Computed values

| Crystal | Case | Functional | Remark | Result |
|---|---|---|---|---|
| amorphous HfO2 surface bearing 6.7 OH groups per nm² | reaction O-H* + Hf(MeCp)2Me2 → O-Hf(MeCp)2Me* + CH4 (Hf(MeCp)2Me2 = dimethylbis(methylcyclopentadienyl)hafnium) at a full inhibitor layer of acetylacetone (enol) (bound by Hacac + OH* → C5H7O2* + H2O; 3.3 per nm²), 1.19 nm² cell, gas at 10 Pa | transition-state theory on ωB97M-V//r2SCAN+rVV10 | not checked against measurements; from a constrained structure, not a true saddle; one patch of a glass that a learned potential made; with estimated vibrations | log10 of the surface reaction rate constant relative to the adsorbed state, k in s⁻¹, T = 250 °C -24.0 |
| clean (100) surface of TiN | (ethylcyclopentadienyl)(pyrrolyl)ruthenium adsorbed on a full inhibitor layer of butanethiol (bound by BuSH → C4H9S* + ½ H2; 5.6 per nm²), less one molecule per cell,, 1.78 nm² cell, gas at 10 Pa | transition-state theory on r2SCAN+rVV10 | not checked against measurements; the reference layer relaxed to a lower form; with estimated vibrations | lg θeq for molecular adsorption at 250 °C, with no reactions considered -9.5 |
| alpha-cristobalite SiO2(101) with 4.9 surface Si-H sites/nm² | reaction HfCp(NMe2)3 → Hf(C5H5)(NMe2)2* + NMe2* (opening one of the surface's Si-O bonds; HfCp(NMe2)3 = (cyclopentadienyl)tris(dimethylamido)hafnium), 1.63 nm² cell | HSE06-D3(BJ)//r2SCAN+rVV10 | not checked against measurements | ΔEr for forming the adsorbed products from the non-interacting reactants -0.13 eV |
| (0001) face of ruthenium with atomic oxygen adsorbed in one of every four hcp hollows (2×2 periodicity) | reaction Ru(tmm)(CO)3 → Ru(tmm)(CO)2* + CO* (Ru(tmm)(CO)3 = tricarbonyl(trimethylenemethane)ruthenium) at a full inhibitor layer of (dimethylamino)trimethylsilane (bound by SiMe3(NMe2) → SiC3H9* + C2H6N*; 1.1 per nm²), 1.76 nm² cell, gas at 10 Pa | transition-state theory on r2SCAN+rVV10 | not checked against measurements; a higher saddle may lie on the way; from a constrained structure, not a true saddle; the inhibitors move aside, over an unknown barrier; with estimated vibrations | base-10 logarithm of the Arrhenius A factor for reaction from the adsorbed precursor state in s⁻¹ at 250 °C 13.1; log10 of the surface reaction rate constant relative to the adsorbed state, k in s⁻¹, T = 250 °C 8.1 |
| (110)-oriented W with a (2×1) superstructure of O in threefold hollows (one O per two surface W atoms) | reaction Ru(EtCp)2 → C14H17Ru* + H* (by C-H scission, on the surface's metal atoms; Ru(EtCp)2 = bis(ethylcyclopentadienyl)ruthenium), 1.13 nm² cell, gas at 10 Pa | transition-state theory on optB88-vdW//r2SCAN+rVV10 | r2SCAN+rVV10 missed its lab check on sticking probabilities; assumes that the H is carried off | log₁₀ of the net reaction rate per surface site (s⁻¹) at 150 °C, side reactions ignored 4.0; log₁₀ of the net reaction rate per surface site (s⁻¹) at 250 °C, side reactions ignored 3.4; log₁₀ of the net reaction rate per surface site (s⁻¹) at 350 °C, side reactions ignored 2.8; log₁₀ of the net reaction rate per surface site (s⁻¹) at 450 °C, side reactions ignored 2.4 |